DFT results

r2SCAN gives Y7Ni3 in P63mc a bulk modulus of 55 GPa.

r2SCAN gives MgPrSi₂ in I4₁/amd, #141 a bulk modulus of 77 GPa.

r2SCAN predicts that HInO₂ in Pnnm, #58 has a hole mass (along a) of 1.8 m_e, a hole mass (along c) of 3.0 m_e and a hole mass (along b) of 5.9 m_e.

r2SCAN gives K2AcNpO6 in P21/c an electrons per atom (filled shells, K 3p) of 5.9, a band centre from the valence band top (filled shells, K 3p) of -12.06 eV, an electrons per atom (filled shells, Ac 6d) of 1.1, a band centre from the valence band top (filled shells, Ac 6d) of -2.30 eV, an electrons per atom (filled shells, Ac 5f) of 0.5 and a band centre from the valence band top (filled shells, Ac 5f) of -1.70 eV.

r2SCAN predicts that H₆O₆Rb₃Sc in R-3c, #167 has a distance to the next valence band of 0.00 eV.

r2SCAN+U predicts that F₁₁Mn₆O in Amm2, #38 has a formation energy of -2.83 eV per atom.

r2SCAN predicts that Zr2Ni2In in P4/mbm has a permittivity at 633 nm (ε1) of 6.2 and a permittivity at 633 nm (ε2) of 23.

r2SCAN gives LaGaN in Cmcm a reflectance (450 nm) of 29 %, a reflectance (550 nm) of 30 %, a reflectance (633 nm) of 40 % and a reflectance (650 nm) of 41 %.

r2SCAN predicts that CsNa3U4Mo2O20 in P-1 has a bulk over shear modulus of 1.82, a longitudinal sound speed of 3.55 km/s, a transverse sound speed of 2.00 km/s, a mean sound speed of 2.23 km/s, a Debye temperature of 261 K and a minimum lattice thermal conductivity of 0.65 W/(m K).

r2SCAN gives La2MgPd4Al3 in P-4m2 an elastic constant (C11) of 117 GPa, an elastic constant (C12) of 76.1 GPa, an elastic constant (C13) of 86.0 GPa, an elastic constant (C33) of 114 GPa, an elastic constant (C44) of 24.0 GPa and an elastic constant (C66) of 6.6 GPa.

r2SCAN predicts that Co2Rh4Ir5 in C2/m has a resistivity times mean free path along worst axis of 16.3 ×10⁻¹⁶ Ω m².

r2SCAN predicts that AcRh₂Sn in R-3m, #166 has a reflectance (450 nm) of 52 %, a reflectance (550 nm) of 54 %, a reflectance (633 nm) of 52 % and a reflectance (650 nm) of 51 %.

r2SCAN predicts that AsSSc₂ in R-3m, #166 has an interband ε2 (3 eV) of 7.8 and an interband ε2 (5 eV) of 7.6.

r2SCAN+rVV10 predicts that C₁₃H₁₄F₃NO₃ in P2₁, #4 has a mean Bader charge (C) of 0.41 e, a mean Bader charge (H) of 0.12 e, a mean Bader charge (O) of -1.23 e, a mean Bader charge (N) of -1.30 e and a mean Bader charge (F) of -0.68 e.

r2SCAN predicts that Ba₂CuSi in Amm2, #38 has an interband ε2 (3 eV) of 10 and an interband ε2 (5 eV) of 5.0.

r2SCAN+U predicts that EuF₆Mo in R-3, #148 has a field gradient Vzz (Mo) of -3.38 ×10²¹ V/m², a field gradient's asymmetry (Mo) of 0.37, a quadrupole coupling size (Mo) of 1.80 MHz, a highest NQR line (Mo) of 0.526 MHz, a field gradient Vzz (F) of 8.07 ×10²¹ V/m² and a field gradient's asymmetry (F) of 0.17.